Calculated properties

bare Cu(111), reaction [C3H7O]* + Ru(EtCp)2 → EtCp* + [C3H7O]Ru(EtCp) (Ru(EtCp)2 = bis(ethylcyclopentadienyl)ruthenium) at a full inhibitor layer of isopropanol (bound by iPrOH → C3H7O* + ½ H2; 3.4 per nm²), less one molecule per cell,, 1.48 nm² cell by r2SCAN+rVV10 (remark: not checked against measurements; a lower path may exist; an inhibitor lifts off the surface, over an unknown barrier; from a constrained structure, not a true saddle; the true top may be higher) -> E_TS − E(separated reactants) 2.35 eV, energy barrier with respect to the adsorbed state 3.39 eV
OH-terminated α-cristobalite SiO2(101) (single silanols, 4.9 OH/nm²), reaction O-[C3H9Si]* + MoCl5 → O-MoCl4* + [C3H9Si]Cl at a full inhibitor layer of (dimethylamino)trimethylsilane (bound by SiMe3(NMe2) + H* → SiC3H9* + C2H7N; 2.5 per nm²), 1.63 nm² periodic slab model by rev-vdW-DF2//r2SCAN+rVV10 (remark: not checked against measurements; a higher saddle may lie on the way) -> E_TS − E(separated reactants) 2.77 eV, energy barrier with respect to the adsorbed state 3.20 eV
clean ruthenium (0001) surface, reaction Hf(NMe2)4 → C8H23HfN4* + H* (by C-H scission; Hf(NMe2)4 = tetrakis(dimethylamido)hafnium) at a full inhibitor layer of p-toluidine (bound by toluidine → C7H8N* + ½ H2; 1.9 per nm²), less one molecule per cell,, 1.57 nm² periodic slab model by r2SCAN+rVV10 (remark: not checked against measurements) -> E_TS − E(separated reactants) -2.12 eV, energy barrier with respect to the adsorbed state 0.29 eV, transition-state destabilization by the inhibitor (positive if raised), inhibited minus uninhibited surface at their respective best sites 1.45 eV, reaction energy to the adsorbed products, relative to the separated reactants -2.92 eV
a-HfO2 slab with 6.7 surface OH per nm², reaction O-H* + HfCpCl3 → O-Hf(C5H5)Cl2* + HCl (HfCpCl3 = trichloro(cyclopentadienyl)hafnium) at a full inhibitor layer of acetylacetone (enol) (bound by Hacac + OH* → C5H7O2* + H2O; 3.3 per nm²), 1.19 nm² periodic slab model by rev-vdW-DF2//r2SCAN+rVV10 (remark: not checked against measurements; a surface atom is drawn up, over an unknown barrier; an unconfirmed saddle; one patch of a glass that a learned potential made) -> E_TS − E(separated reactants) 1.43 eV, transition-state destabilization by the inhibitor (positive if raised), inhibited minus uninhibited surface at their respective best sites 2.38 eV